Computed values

amorphous InGaZnO4, O atom (bonded to 2 In and 2 Zn; 3.12 Å from the defect) at interstitial H (charge -1; as H on metal; nearest metals In at 1.8 Å, Zn at 2.0 Å, Ga at 2.9 Å, Ga at 3.0 Å and Ga at 3.2 Å) by DFT-r2SCAN (remark: not checked against measurements; a learned potential made the glass; usually not the lowest form at this charge; includes a lasting rearrangement of the glass; without the cell's charged background, about 0.2 eV higher per unit of positive charge; with the core hole its sign may differ) => initial-state O 1s binding-energy shift (relative to its element's mean in the defect-free film) -0.53 eV, initial-state O 1s binding-energy shift (relative to the same atom without the defect) -0.01 eV